{"formula": "Bi₂TiO₅", "sg": "C2/c, #15", "xc": "DFT (r2SCAN)", "r2SCAN band gap without spin-orbit coupling [eV]": 3.37}
{"formula": "ZnAu₂F₈", "sg": "C2/m, #12", "xc": "DFT (r2SCAN)", "r2SCAN band gap without spin-orbit coupling [eV]": 1.96}